DFT results

Formula & System & Method & Remark & Isotropic ⁶⁹Ga hyperfine coupling a [MHz] & Axial ⁶⁹Ga hyperfine coupling b (A∥ = a + 2b) [MHz] \\
\hline
gallium(III) nitride & complex formed by an In substitutional on Ga and a Cd substitutional on Ga, charge +1, spin 1, about C1 symmetry, nucleus: Ga with 4 N at 1.93 to 1.95 Å, 5.19 Å from the atom with the most spin & DD-PBE0 on HSE06 geometries & the isotropic part lacks core polarization & -39.7 & 0.94 \\